With DFT (r2SCAN), we obtain for the (10-10) facet of Ni-Au-In compound NiAuIn₂ (P-3m1) (terminated by In over NiAu) a tensile surface stress averaged over directions of -0.2 N/m. With DFT (r2SCAN), we obtain for the (001) facet of Co-Zn-Ga compound Co₂ZnGa (I4/mmm) (terminated by half a plane of Co over ZnGa) a tensile surface stress averaged over directions of -0.6 N/m. Calculations on the (001) facet of cobalt diarsenide (Pnnm) (terminated by half a plane of CoAs₂ over CoAs₂) with DFT (r2SCAN) yield a tensile surface stress averaged over directions of -0.2 N/m. With r²SCAN+rVV10, we obtain for the (001) facet of SbOF₃ (P-1) (terminated by F over F and SbF) a tensile surface stress averaged over directions of 0.4 N/m. Calculations on the (114) facet of Mn₃Sr₂As₂O₂ (I4/mmm) (terminated by half a plane of Mn over SrAs) with DFT (r2SCAN) yield a tensile surface stress averaged over directions of 0.5 N/m. Calculations on the (100) facet of La-Mg-Ni compound LaMgNi₄ (F-43m) (terminated by half a plane of Mg over 2 Ni) with DFT (r2SCAN) yield a tensile surface stress averaged over directions of 1.7 N/m. With DFT (r2SCAN), we obtain for the (10-11) surface of WRh3 (P63/mmc) (ending in 2 Rh over WRh) a tensile surface stress averaged over directions of 4.0 N/m. Calculations on the (101) facet of Ho-Au compound HoAu₄ (I4/m) (terminated by Au over Au and Ho) with DFT (r2SCAN) yield a tensile surface stress averaged over directions of 1.3 N/m. Calculations on the (110) facet of Ba₃Ge₅ (barium germanide) (Cmcm) (terminated by Ge over Ge and 2 Ba) with DFT (r2SCAN) yield a tensile surface stress averaged over directions of 0.0 N/m. With DFT (r2SCAN), we obtain for the (10-1) facet of La-Ir-Au compound La₆Ir₃Au₂ (C2/m) (terminated by La over 2 La) a tensile surface stress averaged over directions of 0.8 N/m. Calculations on the (103) facet of YZrAs (yttrium zirconium arsenide) (I4/mmm) (terminated by half a plane of Zr over As) with DFT (r2SCAN) yield a tensile surface stress averaged over directions of 1.4 N/m. Calculations on the (10-11) surface of 3R-CaGe2 (R-3m) (ending in Ge over Ca) with DFT (r2SCAN) yield a tensile surface stress averaged over directions of 0.3 N/m. With DFT (r2SCAN), we obtain for the (120) facet of wurtz-stannite MnCu₂SiSe₄ (terminated by CuSe over MnSe and Se) a tensile surface stress averaged over directions of 0.0 N/m. Calculations on the (101) surface of vysotskite (PdS) (P42/m) (ending in Pd over 2 S) with DFT (r2SCAN) yield a tensile surface stress averaged over directions of 0.1 N/m. Calculations on the (100) facet of MgPdSi (magnesium palladium silicide) (P2₁/c) (terminated by Pd over MgSi) with DFT (r2SCAN) yield a tensile surface stress averaged over directions of 0.7 N/m. With DFT (r2SCAN), we obtain for the (001) facet of SrHfV₂O₈ (strontium hafnium vanadium oxide) (C2/m) (terminated by half a plane of Sr over O) a tensile surface stress averaged over directions of -0.3 N/m.